- BiN2F5 (space group Immm): GW (G0W0@HSE06) calculated band gap 7.23 eV